Q: What does MS-B86bl give for Hf2SnO (space group Cc)?
A: The ΔHf is -1.32 eV/atom.